Computed values

the gas-phase ion-pair formation e⁻ + Sc(NMe2)2(OH) → Sc(NMe2)2⁺ + OH⁻ + e⁻ was studied in PBE0-D3(BJ)//ωB97X-D3(BJ) (remark: not checked against measurements), where its reaction threshold energy from thermochemistry at 0 K equals 9.08 eV.